Computed values

Calculations on interstitial hydrogen at the (210)[001] Σ5 symmetric tilt grain boundary of fluorite NiSi₂ (one solute atom per 1.30 nm²) with RPBE (remark: not checked against measurements) yield a segregation energy at the most stable site, relative to an interstitial site in bulk NiSi₂ (negative = favourable) of -1.22 eV.